Simulation summary

Task: estimate the HISS result for Co₄AgCu (Amm2).
Answer: total magnetic moment per atom 1.32 μB per atom

Q: What does LAK give for Ti₂OF₅ (Imm2)?
A: The total magnetic moment per atom is 0.12 μB per atom.

Q: What does SCAN give for Pd₂NiGa (P4/mmm)?
A: The total magnetic moment per atom is 0.19 μB per atom.

Q: What does vdW-DF-cx give for CuMoFe₂Pt₄ (P4/mmm) (biaxially strained by +0.75% in the (001) plane)?
A: The total magnetic moment per atom is 0.84 μB per atom.

Task: estimate the DFT (PBEsol) result for Hf₅NbCo₄ (P4/mmm).
Answer: total magnetic moment per atom 0.15 μB per atom

Task: estimate the hybrid DFT (HSE06) result for Cr2SbTe6 (P-31m).
Answer: total magnetic moment per atom 0.52 μB per atom

Task: estimate the r²SCAN-L result for TiAg (Pm-3m).
Answer: total magnetic moment per atom 0.57 μB per atom

Task: estimate the mBEEF result for GdH3 (P63/mmc) (-1% biaxial strain in the (0001) plane).
Answer: total magnetic moment per atom 1.75 μB per atom